Q: What does rev-vdW-DF2 give for the dissociation step *CH<sub>3</sub>OH → *CH<sub>3</sub> + *OH on I/Mo(110) with 6.2 I atoms per nm² already on the surface (lateral cell area: 1.12 nm²) (remark: this method missed its lab check on clean surfaces' barriers; only an estimate, as no saddle converged)?
A: The barrier height from the adsorbed reactant to the transition state is 1.11 eV, the reverse reaction barrier with respect to separately adsorbed products is 2.32 eV, the transition-state energy referenced to the vapor-phase reactant is 0.59 eV and the change in transition-state energy from the clean surface, with both energies relative to the gas is 0.41 eV.

Task: estimate the PBEsol on r2SCAN geometries result for a recoiling Al atom in AlAs (space group F-43m) (bonded to 4 As, 144-atom cell at 0 K, kicked about 3° off [111], 3° from pointing at a bonded neighbour, on a line that passes 0.1 Å from the As atom 2.5 Å ahead, one trajectory after a recoil of 24.8 eV) (remark: not checked against measurements).
Answer: trajectory's peak potential energy above that of the defect-free crystal 17.57 eV

Q: What does rev-vdW-DF2 give for the band of the bend of NH bonded to three Ga (2 modes per cell) at the reacting site after the step N-H* + SiMe3(NMe2) → N-SiMe3* + HNMe2 on GaN(10-10), with one NH2 on each top Ga and one H on each top N (1.0 nm² cell) (remark: the product may have lower forms)?
A: The ω<sub>harm</sub> (intensity-weighted mean) is 946 cm⁻¹.

Q: What does binary-encounter-Bethe (BEB) theory on G0W0 levels//ωB97X-D3(BJ) give for gaseous MnOCl2 (name: dichlorooxomanganese) (remark: not checked against measurements)?
A: The total electron impact ionisation cross-section at 100 eV is 10.9 Å², the total electron impact ionisation cross-section at 200 eV is 9.08 Å², the total electron impact ionisation cross-section at 500 eV is 5.57 Å² and the total electron impact ionisation cross-section at 1000 eV is 3.45 Å².

Task: estimate the hybrid DFT (HSE06) result for a Zr-for-La substitution in rhombohedral perovskite lanthanum aluminum oxide (remark: a charge may not be stable; this method missed its lab check).
Answer: lowest charge state that is stable -1 e

Task: estimate the DFT (r2SCAN) result for an H atom (of a hydroxyl; nearest O at 0.994 and 1.68 Å; its O has Ga at 1.97 Å (which has 4 O), In at 2.16 Å (5 O), Zn at 2.35 Å (5 O)) at interstitial H (charge +1; as a hydroxyl; nearest metals Ga at 2.3 Å, In at 2.5 Å, Ga at 2.8 Å, In at 2.9 Å and Zn at 3.0 Å) in non-crystalline In–Ga–Zn oxide with [In]:[Ga]:[Zn] = 5:1:3 (remark: such values missed their lab check, which had only other elements; a learned potential made the glass; includes a lasting rearrangement of the glass).
Answer: ²H quadrupole coupling C_Q (eQV_zz/h) 0.210 MHz and electric field gradient asymmetry parameter 0.11

Q: What does r2SCAN-D4//ωB97X-D3(BJ) give for the gas-phase dissociative ionization e⁻ + Hf(iPr)(NMe2)3 → Hf(NMe2)3⁺ + iPr + 2 e⁻ (remark: not checked against measurements)?
A: The thermochemical reaction threshold ΔE(0 K) is 8.00 eV.

Task: estimate the G0W0@ωB97X-D3(BJ)//ωB97X-D3(BJ) result for gaseous Ga(OMe)2 (name: dimethoxogallium) (remark: not checked against measurements).
Answer: electron binding energy of occupied level 1, numbered downward from the highest with degenerate levels taken together 8.4 eV, electron binding energy of occupied level 2, numbered downward from the highest with degenerate levels taken together 10.3 eV, electron binding energy of occupied level 3, numbered downward from the highest with degenerate levels taken together 10.5 eV, electron binding energy of occupied level 4, numbered downward from the highest with degenerate levels taken together 10.8 eV, electron binding energy of occupied level 5, numbered downward from the highest with degenerate levels taken together 11.2 eV and electron binding energy of occupied level 6, numbered downward from the highest with degenerate levels taken together 11.3 eV

Task: estimate the DFT (r2SCAN) result for an interfacial O vacancy in the SiO<sub>2</sub>/Si(001) model 3 (in a-SiO<sub>2</sub> 1.8 Å from interface 1, at a site bound to 2 Si, Fermi energy at the Si valence-band edge, against the isolated O<sub>2</sub> molecule) (remark: one site in one model; not checked against measurements).
Answer: formation energy for a defect charge of 0 5.32 eV

Task: estimate the HISS result for an As dangling bond (backed by one Al, one Ga and one In) with added OH near the interface of Al2O3 on As-terminated In0.5Ga0.5As(001) (1.1 Å into the In0.5Ga0.5As from interface 1, the upper As-terminated (001) face of In0.5Ga0.5As against Al2O3) (remark: one site in one model; the site was built around H, so may be tight; a lower structure may be missing; the passivant doesn't stay bonded at the defect; the defect moves or rebonds away from this site; not checked against measurements).
Answer: ΔE<sub>rxn</sub> for passivation against O<sub>2</sub> and H<sub>2</sub> molecules at a mid-gap E<sub>F</sub> of In<sub>0.5</sub>Ga<sub>0.5</sub>As (negative exothermic) -3.70 eV and passivation energy ΔE<sub>pass</sub> with H<sub>2</sub>O as precursor and 1/2 H<sub>2</sub> as by-product (negative = exothermic), E<sub>F</sub> at midgap of In<sub>0.5</sub>Ga<sub>0.5</sub>As -0.94 eV

Task: estimate the PBEsol on rescaled r2SCAN geometries result for the Ag-P complex formed by replacing two Cu atoms with one Ag and one P in copper (space group Fm-3m) (108-site supercell, pair separation 3.61 Å, lattice-site separation 3.57 Å, 4 common host neighbors) (remark: the same calculation in r2SCAN missed its lab check on indium's pairs in Cu and Ag).
Answer: pair binding energy (positive when binding is favorable) 0.002 eV

Q: What does r2SCAN on r2SCAN+rVV10 geometries give for a surface W atom (bonded to 10 W, and to F and C of the adsorbate; 0.1 Å above the adsorbate-free surface's top heavy atom) beside reacted CF2 (split into CF (on W) and F (on W)) on bare W(110) slab (0.88 nm⁻² coverage) (remark: other products may be lower)?
A: The ground-state partial charge on W from Bader analysis is 0.35 e and the final-state partial charge on W from Bader analysis, including the charge of the core hole is -0.18 e.